compound & symmetry & method & remark & bulk over shear modulus & longitudinal sound speed [km/s] & transverse sound speed [km/s] & mean sound speed [km/s] & Debye temperature [K] & minimum lattice thermal conductivity [W/(m K)] \\
\hline
orthorhombic Au$_{6}$PdMg$_{5}$ & Immm, no. 71 & r²SCAN & metallic, and in good metals electrons carry most of the heat & 4.20 & 3.46 & 1.47 & 1.66 & 192 & 0.54 \\